First-principles data

HZO [Pc], (N_O + Sc_Hf) complex, polar orthorhombic phase, Hf and Zr in alternate (001) planes, charge +1, spin 1/2, on the O site with 2 Hf and 1 Zr at a mean 2.11 Å, about C1 symmetry, nucleus: N with 1 O at 1.39 Å, 1 Sc at 2.08 Å and 1 Zr at 2.21 Å, part of the defect and with the most spin by HSE => smallest-magnitude principal value of the ¹⁴N hyperfine tensor -9.39 MHz, ¹⁴N principal hyperfine coupling constant (middle by magnitude) -12.0 MHz, A(¹⁴N) principal value (largest in magnitude) 108 MHz, core-polarization contribution to the ¹⁴N isotropic hyperfine coupling constant -39.7 MHz